Q: What does HSE give for a (010)-oriented surface of Mg3SSe2 (space group Cc) (6.2 Å film)?
A: The ionization energy is 6.5 eV.

Q: What does LDA give for a (110)-oriented surface of AgCu3 (space group P4/mmm) (11.4 Å film) (remark: doubtful)?
A: The near-Fermi-level density of states (DOS, window half-width ≈ 0.2 eV) is 0.357 states/eV per atom.

Q: What does HISS give for a (001)-oriented surface of TlFeBr4 (space group Pnna) (15.2 Å film) (remark: not the ground state)?
A: The net spin moment is 0.8 μB per atom.

Q: What does HISS+SOC give for the (100) surface of ZrPd2Cu (space group Pmmn) (6.8 Å film)?
A: The near-Fermi-level density of states (DOS, window half-width ≈ 0.2 eV) is 0.237 states/eV per atom.

Task: estimate the LDA result for the (010) surface of In2AlNP2 (space group Imm2) (3.9 Å film).
Answer: ionization energy 4.7 eV

Task: estimate the HSE result for a (110)-oriented surface of FeCo2Pt5Ni2 (space group P2/m) (9.2 Å film).
Answer: work function φ 4.7 eV

Task: estimate the AM05 result for a neutral C interstitial defect (C_i) in CoCu2Al3 (space group P3m1) (54-atom cell, from the pure elements) (remark: doubtful: it includes the strain energy of another functional's geometry).
Answer: E_f 1.0 eV

Q: What does HSE06@PBE give for MgCd2Se3 (space group P3m1)?
A: The computed electronic band gap is 1.8 eV.

Task: estimate the LDA result for the (11-20) surface of SnGe3 (space group R3m) (8.3 Å film, hydrogen-capped).
Answer: E_surf with the bulk solid and H2 molecules as reference states 0.196 J/m2

Task: estimate the vdW-DF2 result for a (010)-oriented surface of Hg3SeTe2 (space group Imm2) (13.6 Å film).
Answer: ionization energy 5.2 eV

Q: What does optPBE-vdW give for I substituting for Se in MgCu2SnSe4 (space group P-42m) (1 in 16) (remark: doubtful: it includes the strain energy of another functional's geometry)?
A: The energy of substitution is 0.1 eV.

Q: What does HSE give for the (101) surface of MnFe2F8 (space group I-42m) (8.7 Å film) (remark: not the ground state; doubtful: the result may have an error that comes from the set-up or the analysis)?
A: The highest spin magnetic moment among all atomic sites is 4.402 Bohr magnetons.